Q: What does PET-OMat-S (machine-learned potential) give for ReTa4 [No. 87]?
A: The lowest ω_opt(Γ) (< 0 if imaginary) is 122.7 cm-1.